RPA on RPBE's orbitals, for r2SCAN+rVV10's lowest face predicts that zinc-blende indium(III) antimonide (space group No. 216) has a surface energy in the random phase approximation of 0.55 J/m2.